A surface Ti atom (bonded to H and 5 N; 0.1 Å above the adsorbate-free surface's top heavy atom) beside the adsorbed product of the step SiH4 → SiH3* + H* on clean TiN(100) (surface concentration Γ = 0.86 nm⁻²) was studied in r2SCAN on r2SCAN+rVV10 geometries (remark: the program warned about the relaxation's electronic state; the product may have lower forms), where its atoms-in-molecules (AIM) charge on Ti in the ground state equals 1.89 e and its Bader charge of Ti with the core hole (hole charge included) equals 1.50 e.
A surface Ti atom (bonded to 5 O and H, and to C of the adsorbate; 0.7 Å below the adsorbate-free surface's top heavy atom) beside intact adsorbed AlEt3 on clean (101)-oriented anatase-type TiO2 surface (surface concentration Γ = 0.86 nm⁻²) was studied in r2SCAN on r2SCAN+rVV10 geometries (remark: at best metastable, as a reacted form is lower), where its atoms-in-molecules (AIM) charge on Ti in the ground state equals 2.27 e.
A surface Ti atom (bonded to H and 9 Ti, and to N, C and Si of the adsorbate; 0.3 Å above the adsorbate-free surface's top heavy atom) beside reacted SiMe2(NMe2)2 (split into C4H10NSi (on Ti), 2 × H (on Ti) and C2H6N (on Ti)) on bare Ti(0001) surface (surface concentration Γ = 0.84 nm⁻²) was studied in r2SCAN on r2SCAN+rVV10 geometries (remark: other products may be lower), where its atoms-in-molecules (AIM) charge on Ti in the ground state equals 1.00 e and its Bader charge of Ti with the core hole (hole charge included) equals 0.40 e.
A Ti atom (bonded to 6 N at 2.08 to 2.37 Å; bonded to the added N; in the electrode's outer plane) at N on O's site (2.4 Å into the amorphous HfO2 from the electrode's outer plane) in a stack of a-HfO2 between two TiN(001) contacts was studied in r²SCAN (remark: one small model of the interface; the stack has a lower, rebuilt form; includes a wider rearrangement of the stack), where its titanium net charge from Bader partitioning of the ground-state density equals 1.82 e.
Ti interstitial migration in cubic CNb (Fm-3m, #225) was studied in r²SCAN, where its Bader charge on Ti in the most stable configuration equals 1.23 e, its m_Ti, lowest-energy state equals 0 μB, its ground-state relaxation volume equals 22.0 Å3, its closest Ti-C contact in the lowest-energy structure equals 1.98 Å and its closest Ti-Nb contact in the lowest-energy structure equals 2.39 Å.
Substitutional Ti on the Zr site next to substitutional Mg on the Zr site (Ti_Zr–Mg_Zr) in monoclinic O2Zr (P21/c, #14) (charge -2, atom: Ti with 7 O at 1.80 to 2.39 Å, part of the defect) was studied in r²SCAN, where its QTAIM atomic charge of Ti in the ground state equals 2.28 e.
Within r²SCAN, interstitial Ti in amorphous HfAl2O5 (charge state +4, averaged over the lowest-energy site in each cell) (remark: a learned potential made the glass) is found to have a q_Bader(Ti) of 2.29 e and a total magnetic moment of 0.0 μB.
interstitial Ti in amorphous SiO2 (charge state 0, averaged over cells) was studied in r²SCAN (remark: a learned potential made the glass), where its Bader charge of titanium (Ti) at the beginning of the diffusion hop equals 1.64 e, its total magnetic moment in the initial state of migration equals 2 μB, its minimum Ti–neighbour separation at the beginning of the migration path equals 1.88 Å and its strain energy of the glass in the initial state of migration equals 8.36 eV.
A Ti atom (bonded to 5 N at 2.05 to 2.19 Å and 1 O at 2.17 Å; bonded to the added O; 4.2 Å into the electrode from the electrode's outer plane) at O on N's site (4.2 Å into the electrode from the electrode's outer plane) in a stack of TiN(001)/amorphous SiO2/TiN(001) with an excess of 1.7 O atoms nm⁻² was studied in r²SCAN (remark: one small model of the interface), where its titanium net charge from Bader partitioning of the ground-state density equals 1.79 e.
interstitial Ti in amorphous Si3N4 (charge state +1, averaged over the lowest-energy site in each cell) was studied in r²SCAN (remark: a learned potential made the glass; the guest binds to a flaw of the glass in some cells), where its q_Bader(Ti) equals 1.76 e and its total magnetic moment equals 1 μB.